First-principles data

Within ωB97M-V/SMD//B3LYP-D4, aqueous-phase rupture of the Si–O linkage by the OH⁻ ion in a silylated oxide or low-permittivity film modeled as the cluster Si(C2H5)(CH3)2-OSiH3 (3 further explicit waters, etchant at 1 mol/L, associative path) (remark: this method missed its lab check) is found to have a gas-phase electronic contribution to the activation free energy at 25 °C of -61.9 kJ mol⁻¹, a solvation part of ΔG_act (continuum model, T = 25 °C) of 63.2 kJ mol⁻¹, a ΔZPE‡ at 25 °C of 11.3 kJ mol⁻¹, a thermal enthalpy term in the activation free energy at 25 °C of -3.0 kJ mol⁻¹ and an activation entropy term −TΔS‡ at 25 °C of 60.5 kJ mol⁻¹.
In–O bond cleavage in the indium silicate cluster model In(OH)2(H2O)–OSi(OH)3 by HF with H3O⁺ in aqueous solution (3 further explicit waters, etchant at 1 mol/L, its parts already together, a path on which the metal first binds the new group) was studied in ωB97M-V/SMD//B3LYP-D4 (remark: this method missed its lab check; the metal has fewer neighbors than in many solids, so may react far more easily than its film; the metal may hold too few waters; ωB97M-V's barriers on metals are below measured ones; forms with a further bridge, which can be much lower, were left out), where its gas-phase electronic contribution to the activation free energy at 25 °C equals 95.2 kJ mol⁻¹, its solvation part of ΔG_act (continuum model, T = 25 °C) equals -51.0 kJ mol⁻¹, its ΔZPE‡ at 25 °C equals -4.5 kJ mol⁻¹, its thermal enthalpy term in the activation free energy at 25 °C equals 1.2 kJ mol⁻¹ and its activation entropy term −TΔS‡ at 25 °C equals -2.1 kJ mol⁻¹.
Within ωB97M-V/SMD//B3LYP-D4, the splitting of the silicon–oxygen bond in Si(OH)3-OH by an F⁻ ion in water (no further explicit waters, etchant at 1 mol/L, associative path) (remark: this method missed its lab check; with so few waters the barrier may be far off) is found to have a gas-phase electronic contribution to the activation free energy at 25 °C of 45.5 kJ mol⁻¹, a solvation part of ΔG_act (continuum model, T = 25 °C) of 28.8 kJ mol⁻¹, a ΔZPE‡ at 25 °C of -9.5 kJ mol⁻¹, a thermal enthalpy term in the activation free energy at 25 °C of 1.0 kJ mol⁻¹ and an activation entropy term −TΔS‡ at 25 °C of -3.7 kJ mol⁻¹.
the aqueous cleavage of the Sn-O bond of Sn(OH)F2-OSn(OH)3 (a cluster model of SnO2) by HF2⁻ (3 further explicit waters, etchant at 1 mol/L, a path on which the metal first binds the new group) was studied in ωB97M-V/SMD//B3LYP-D4 (remark: this method missed its lab check; the metal has fewer neighbors than in many solids, so may react far more easily than its film; the metal may hold too few waters; ωB97M-V's barriers on metals are below measured ones; forms with a further bridge, which can be much lower, were left out), where its gas-phase electronic contribution to the activation free energy at 25 °C equals 90.4 kJ mol⁻¹, its solvation part of ΔG_act (continuum model, T = 25 °C) equals -12.9 kJ mol⁻¹, its ΔZPE‡ at 25 °C equals -1.2 kJ mol⁻¹, its thermal enthalpy term in the activation free energy at 25 °C equals -1.5 kJ mol⁻¹ and its activation entropy term −TΔS‡ at 25 °C equals 3.5 kJ mol⁻¹.
HF(aq) cleavage of the Si-O linkage in SiF3-OAl(OH)3⁻, a cluster representing Al silicate (3 further explicit waters, etchant at 1 mol/L, associative path) was studied in ωB97M-V/SMD//B3LYP-D4 (remark: this method missed its lab check; the metal has fewer neighbors than in many solids, so may react far more easily than its film; the metal may hold too few waters; forms with a further bridge, which can be much lower, were left out), where its gas-phase electronic contribution to the activation free energy at 25 °C equals -0.2 kJ mol⁻¹, its solvation part of ΔG_act (continuum model, T = 25 °C) equals 34.4 kJ mol⁻¹, its ΔZPE‡ at 25 °C equals -1.2 kJ mol⁻¹, its thermal enthalpy term in the activation free energy at 25 °C equals -0.5 kJ mol⁻¹ and its activation entropy term −TΔS‡ at 25 °C equals -0.7 kJ mol⁻¹.
Within ωB97M-V/SMD//B3LYP-D4, the wet-etch step in which H3PO4(aq) and H3O⁺(aq) together cleave the Si-O bond of Si(OH)3-OB(OH)2 (model cluster for borosilicate glass) (3 further explicit waters, etchant at 1 mol/L, its parts already together, associative path) (remark: this method missed its lab check) is found to have a gas-phase electronic contribution to the activation free energy at 25 °C of -56.4 kJ mol⁻¹, a solvation part of ΔG_act (continuum model, T = 25 °C) of 33.4 kJ mol⁻¹, a ΔZPE‡ at 25 °C of 22.0 kJ mol⁻¹, a thermal enthalpy term in the activation free energy at 25 °C of -8.9 kJ mol⁻¹ and an activation entropy term −TΔS‡ at 25 °C of 75.7 kJ mol⁻¹.
the Ta-O bond-breaking step in wet etching of Ta2O5 (modeled by the TaO(OH)2-OTaO(OH)2 cluster) by liquid water (1 further explicit water, in pure water, hydrolysis) was studied in ωB97M-V/SMD//B3LYP-D4 (remark: this method missed its lab check; rough, as its top isn't a saddle; the metal has fewer neighbors than in many solids, so may react far more easily than its film; the metal may hold too few waters; ωB97M-V's barriers on metals are below measured ones; forms with a further bridge, which can be much lower, were left out), where its gas-phase electronic contribution to the activation free energy at 25 °C equals 66.9 kJ mol⁻¹, its solvation part of ΔG_act (continuum model, T = 25 °C) equals -16.2 kJ mol⁻¹, its ΔZPE‡ at 25 °C equals 4.4 kJ mol⁻¹, its thermal enthalpy term in the activation free energy at 25 °C equals -3.2 kJ mol⁻¹ and its activation entropy term −TΔS‡ at 25 °C equals 6.3 kJ mol⁻¹.
the attack of aqueous F⁻ on the oxide of SiGe (modeled by the Ge(OH)F2-OSiH3 cluster) with rupture of the Ge–O bond (3 further explicit waters, etchant at 1 mol/L, associative path) was studied in ωB97M-V/SMD//B3LYP-D4 (remark: this method missed its lab check), where its gas-phase electronic contribution to the activation free energy at 25 °C equals 142.5 kJ mol⁻¹, its solvation part of ΔG_act (continuum model, T = 25 °C) equals -109.8 kJ mol⁻¹, its ΔZPE‡ at 25 °C equals -6.3 kJ mol⁻¹, its thermal enthalpy term in the activation free energy at 25 °C equals -2.2 kJ mol⁻¹ and its activation entropy term −TΔS‡ at 25 °C equals 7.4 kJ mol⁻¹.
Within ωB97M-V/SMD//B3LYP-D4, acid attack by aqueous H3O⁺ on the silicon nitride model cluster SiF3-NHSiH3 with hydrolysis of its Si–N bond (4 further explicit waters, etchant at 1 mol/L, associative path) (remark: this method missed its lab check; probably too high, as the hydronium must stay beside the bond; ωB97M-V's Si-N barriers are far below those from measured etch rates) is found to have a gas-phase electronic contribution to the activation free energy at 25 °C of 32.6 kJ mol⁻¹, a solvation part of ΔG_act (continuum model, T = 25 °C) of -60.8 kJ mol⁻¹, a ΔZPE‡ at 25 °C of 12.4 kJ mol⁻¹, a thermal enthalpy term in the activation free energy at 25 °C of -1.6 kJ mol⁻¹ and an activation entropy term −TΔS‡ at 25 °C of 55.7 kJ mol⁻¹.
Within ωB97M-V/SMD//B3LYP-D4, Si–O bond cleavage in Si(OSiH3)(OH)2-OSiH3 (a cluster model of SiO2) by HF2⁻ in aqueous solution (4 further explicit waters, etchant at 1 mol/L, associative path) (remark: this method missed its lab check) is found to have a gas-phase electronic contribution to the activation free energy at 25 °C of -118.2 kJ mol⁻¹, a solvation part of ΔG_act (continuum model, T = 25 °C) of 80.4 kJ mol⁻¹, a ΔZPE‡ at 25 °C of 16.8 kJ mol⁻¹, a thermal enthalpy term in the activation free energy at 25 °C of -6.6 kJ mol⁻¹ and an activation entropy term −TΔS‡ at 25 °C of 70.2 kJ mol⁻¹.
the aqueous cleavage of the Ga-N bond of [Ga(OH)3-NH2]⁻ (a cluster model of GaN in an alkali) by F⁻ (3 further explicit waters, etchant at 1 mol/L, a path on which the metal first binds the new group) was studied in ωB97M-V/SMD//B3LYP-D4 (remark: this method missed its lab check; continuum solvation is poor at so high a charge; the metal has fewer neighbors than in many solids, so may react far more easily than its film; the metal may hold too few waters; ωB97M-V's barriers on metals are below measured ones), where its gas-phase electronic contribution to the activation free energy at 25 °C equals 250.2 kJ mol⁻¹, its solvation part of ΔG_act (continuum model, T = 25 °C) equals -295.3 kJ mol⁻¹, its ΔZPE‡ at 25 °C equals 19.5 kJ mol⁻¹, its thermal enthalpy term in the activation free energy at 25 °C equals -7.4 kJ mol⁻¹ and its activation entropy term −TΔS‡ at 25 °C equals 72.8 kJ mol⁻¹.
Si–N bond cleavage in Si(NHSiH3)2(NH2)-NHSiH3 (a silicon nitride cluster model) by HF2⁻ with NH4⁺ in aqueous solution (3 further explicit waters, etchant at 1 mol/L, its parts already together, associative path) was studied in ωB97M-V/SMD//B3LYP-D4 (remark: this method missed its lab check; probably overstates the barrier, as another protonated group would leave first; ωB97M-V's Si-N barriers are far below those from measured etch rates), where its gas-phase electronic contribution to the activation free energy at 25 °C equals 26.9 kJ mol⁻¹, its solvation part of ΔG_act (continuum model, T = 25 °C) equals 28.9 kJ mol⁻¹, its ΔZPE‡ at 25 °C equals -11.1 kJ mol⁻¹, its thermal enthalpy term in the activation free energy at 25 °C equals -2.5 kJ mol⁻¹ and its activation entropy term −TΔS‡ at 25 °C equals 5.2 kJ mol⁻¹.
Within ωB97M-V/SMD//B3LYP-D4, the aqueous cleavage of the Si-O bond of Si(OSiH3)F2-OSiH3 (a cluster model of SiO2) by OH⁻ (6 further explicit waters, etchant at 1 mol/L, associative path) (remark: this method missed its lab check) is found to have a gas-phase electronic contribution to the activation free energy at 25 °C of 74.4 kJ mol⁻¹, a solvation part of ΔG_act (continuum model, T = 25 °C) of -7.7 kJ mol⁻¹, a ΔZPE‡ at 25 °C of -8.0 kJ mol⁻¹, a thermal enthalpy term in the activation free energy at 25 °C of -7.7 kJ mol⁻¹ and an activation entropy term −TΔS‡ at 25 °C of 17.3 kJ mol⁻¹.
Si–N bond cleavage in Si(CH2SiH3)(OH)2-NHSiH3 (a cluster model of SiCN) by H2F3⁻ in aqueous solution (3 further explicit waters, etchant at 1 mol/L, associative path) was studied in ωB97M-V/SMD//B3LYP-D4 (remark: this method missed its lab check; ωB97M-V's Si-N barriers are far below those from measured etch rates), where its gas-phase electronic contribution to the activation free energy at 25 °C equals -41.6 kJ mol⁻¹, its solvation part of ΔG_act (continuum model, T = 25 °C) equals 9.6 kJ mol⁻¹, its ΔZPE‡ at 25 °C equals 22.5 kJ mol⁻¹, its thermal enthalpy term in the activation free energy at 25 °C equals -5.1 kJ mol⁻¹ and its activation entropy term −TΔS‡ at 25 °C equals 68.2 kJ mol⁻¹.
Within ωB97M-V/SMD//B3LYP-D4, hydrolytic cleavage of the gallium–oxygen bond of the Ga2O3 model compound Ga(OH)F(H2O)-OGa(OH)2(H2O) by H3O⁺ in aqueous acid (3 further explicit waters, etchant at 1 mol/L, hydrolysis) (remark: this method missed its lab check; the metal has fewer neighbors than in many solids, so may react far more easily than its film; the metal may hold too few waters; ωB97M-V's barriers on metals are below measured ones; forms with a further bridge, which can be much lower, were left out) is found to have a gas-phase electronic contribution to the activation free energy at 25 °C of 80.9 kJ mol⁻¹, a solvation part of ΔG_act (continuum model, T = 25 °C) of -29.4 kJ mol⁻¹, a ΔZPE‡ at 25 °C of -1.1 kJ mol⁻¹, a thermal enthalpy term in the activation free energy at 25 °C of -4.4 kJ mol⁻¹ and an activation entropy term −TΔS‡ at 25 °C of 8.6 kJ mol⁻¹.
Within ωB97M-V/SMD//B3LYP-D4, Ge–Si bond cleavage in Ge(OH)F2-SiH3 (a cluster model of SiGe) by HF in aqueous solution (3 further explicit waters, etchant at 1 mol/L, associative path) (remark: this method missed its lab check; ωB97M-V's barriers for Ge and SiGe are far above those from measured etch rates) is found to have a gas-phase electronic contribution to the activation free energy at 25 °C of 155.1 kJ mol⁻¹, a solvation part of ΔG_act (continuum model, T = 25 °C) of -12.3 kJ mol⁻¹, a ΔZPE‡ at 25 °C of -1.7 kJ mol⁻¹, a thermal enthalpy term in the activation free energy at 25 °C of -0.1 kJ mol⁻¹ and an activation entropy term −TΔS‡ at 25 °C of 52.7 kJ mol⁻¹.
Within ωB97M-V/SMD//B3LYP-D4, Ga–As bond cleavage in Ga(OH)2(H2O)-AsH2 (a cluster model of GaAs) by HF in aqueous solution (6 further explicit waters, etchant at 1 mol/L, a path on which the metal first binds the new group) (remark: this method missed its lab check; the metal has fewer neighbors than in many solids, so may react far more easily than its film; the metal may hold too few waters; ωB97M-V's barriers on metals are below measured ones) is found to have a gas-phase electronic contribution to the activation free energy at 25 °C of 112.6 kJ mol⁻¹, a solvation part of ΔG_act (continuum model, T = 25 °C) of -25.9 kJ mol⁻¹, a ΔZPE‡ at 25 °C of -13.9 kJ mol⁻¹, a thermal enthalpy term in the activation free energy at 25 °C of -0.6 kJ mol⁻¹ and an activation entropy term −TΔS‡ at 25 °C of 2.2 kJ mol⁻¹.
the Si-Ge bond-breaking step in wet etching of SiGe (modeled by the SiH2(GeH3)-GeH3 cluster) by liquid water (6 further explicit waters, in pure water, associative path) was studied in ωB97M-V/SMD//B3LYP-D4 (remark: this method missed its lab check; ωB97M-V's barriers for Ge and SiGe are far above those from measured etch rates), where its gas-phase electronic contribution to the activation free energy at 25 °C equals 100.4 kJ mol⁻¹, its solvation part of ΔG_act (continuum model, T = 25 °C) equals -49.9 kJ mol⁻¹, its ΔZPE‡ at 25 °C equals 2.4 kJ mol⁻¹, its thermal enthalpy term in the activation free energy at 25 °C equals -1.5 kJ mol⁻¹ and its activation entropy term −TΔS‡ at 25 °C equals 50.7 kJ mol⁻¹.
Within ωB97M-V/SMD//B3LYP-D4, Ge-H bond oxidation by aqueous ClO⁻ (SiGe cluster model GeH2(SiH3)-H) (3 further explicit waters, etchant at 1 mol/L, one-step oxidation) (remark: this method missed its lab check; B3LYP-D4 and ωB97M-V disagree, so the saddle may be misplaced; only the oxidant's O transfer was searched, and its Cl transfer may be much faster; ωB97M-V's barriers for Ge and SiGe are far above those from measured etch rates) is found to have a gas-phase electronic contribution to the activation free energy at 25 °C of 66.4 kJ mol⁻¹, a solvation part of ΔG_act (continuum model, T = 25 °C) of 12.9 kJ mol⁻¹, a ΔZPE‡ at 25 °C of 1.2 kJ mol⁻¹, a thermal enthalpy term in the activation free energy at 25 °C of -1.3 kJ mol⁻¹ and an activation entropy term −TΔS‡ at 25 °C of 53.9 kJ mol⁻¹.
Within ωB97M-V/SMD//B3LYP-D4, the aqueous cleavage of the Ge-Si bond of Ge(SiH3)2(OH)-SiH3 (a cluster model of SiGe) by acid hydrolysis with H3O⁺ (3 further explicit waters, etchant at 1 mol/L, direct path with no adduct) (remark: this method missed its lab check; probably too high, as the hydronium must stay beside the bond; ωB97M-V's barriers for Ge and SiGe are far above those from measured etch rates) is found to have a gas-phase electronic contribution to the activation free energy at 25 °C of 138.7 kJ mol⁻¹, a solvation part of ΔG_act (continuum model, T = 25 °C) of -6.7 kJ mol⁻¹, a ΔZPE‡ at 25 °C of -6.3 kJ mol⁻¹, a thermal enthalpy term in the activation free energy at 25 °C of -1.7 kJ mol⁻¹ and an activation entropy term −TΔS‡ at 25 °C of 57.1 kJ mol⁻¹.
wet-chemical oxidation of the Si-Si bond in the silicon model cluster SiH3-SiH3 by aqueous H2O2 (6 further explicit waters, etchant at 1 mol/L, multistep oxidation) was studied in ωB97M-V/SMD//B3LYP-D4 (remark: this method missed its lab check), where its gas-phase electronic contribution to the activation free energy at 25 °C equals 107.6 kJ mol⁻¹, its solvation part of ΔG_act (continuum model, T = 25 °C) equals -24.6 kJ mol⁻¹, its ΔZPE‡ at 25 °C equals -1.5 kJ mol⁻¹, its thermal enthalpy term in the activation free energy at 25 °C equals -0.6 kJ mol⁻¹ and its activation entropy term −TΔS‡ at 25 °C equals 48.5 kJ mol⁻¹.